Calculated properties

With hybrid DFT (HSE06), we obtain for monoclinic B₈CaH₄O₁₅ in P2₁ a calculated bandgap of 7.26 eV. Calculations on cubic cesium cobaltinitrite (Cs₃Co(NO₂)₆) in Fm3̄ with hybrid DFT (HSE06) yield a calculated bandgap of 4.53 eV. Calculations on monoclinic CrTe₈Ti₄ in C2/m with hybrid DFT (HSE06) yield a calculated bandgap of 0.00 eV. Calculations on GaGeAsS in P3m1 with hybrid DFT (HSE06) yield a calculated bandgap of 1.53 eV. Calculations on Y2Rh5Sb2 in P4/mmm with DFT (r2SCAN) yield a calculated bandgap of 0.00 eV. With hybrid DFT (HSE06), we obtain for BaCuSe2 in P4/nmm a calculated bandgap of 0.00 eV. Calculations on orthorhombic ordered RbI₀.₈Cl₀.₂ in Immm with hybrid DFT (HSE06) yield a calculated bandgap of 4.90 eV. Calculations on monoclinic As₄Rh₇Y₃ in C2/m with DFT (r2SCAN) yield a calculated bandgap of 0.00 eV. With hybrid DFT (HSE06), we obtain for monoclinic DyLi₃Sm₂Te₆ in C2/m (remark: 4f levels left out) a calculated bandgap of 1.42 eV. Calculations on orthorhombic CuIn₄IrSr₂ in Amm2 with DFT (r2SCAN) yield a calculated bandgap of 0.00 eV. Calculations on La3PdGa5O14 in P321 with hybrid DFT (HSE06) yield a calculated bandgap of 3.61 eV. With hybrid DFT (HSE06), we obtain for monoclinic Cs₂DySe₄Tm in P2/m (remark: 4f levels left out) a calculated bandgap of 2.56 eV. Calculations on monoclinic LaNa₃Sc₂Se₆ in C2/m with hybrid DFT (HSE06) yield a calculated bandgap of 2.45 eV. With hybrid DFT (HSE06), we obtain for orthorhombic trifluorosulfonium tetrafluoroborate ((SF₃)(BF₄)) in Pnma a calculated bandgap of 7.58 eV. Calculations on TlFeMo2O8 in P-3m1 with hybrid DFT (HSE06) yield a calculated bandgap of 3.57 eV. Calculations on tetragonal As₃Ba₂GaPd₄ in P4̄m2 with DFT (r2SCAN) yield a calculated bandgap of 0.00 eV.